Simulation summary

## V_O defect in the interface region of a-Al₂O₃ on a-In₃GaZn₂O₈, within a-In₃GaZn₂O₈, 4.2 Å beyond interface 2, first shell of 3 In
DFT-HSE06 results
remark: one site in one model; one charge is only metastable; the defect moves or rebonds away from this site; not converged with the cell's size; a lower structure may be missing; this method missed its lab check; includes rebonding
vertical trap level ET − EV(a-In₃GaZn₂O₈) for charge +1 → +2: 1.30 eV
configuration-coordinate difference ΔQ between the +2 and +1 charge states: 27.0 amu^½ Å